formula	case	method	remark	Q_Bader of Cu (ground state) [e]	Bader atomic charge q(Cu) in the core-hole final state, hole charge counted [e]
bare Cu(111) slab	surface Cu atom (bonded to 9 Cu, and to Ge of the adsorbate; level with the adsorbate-free surface's top heavy atom) beside reacted GeF4 (split into F3Ge (on Cu) and F (on Cu)), 1.14 nm⁻² coverage	r²SCAN on r²SCAN+rVV10 geometries	other products may be lower	-0.07	0.44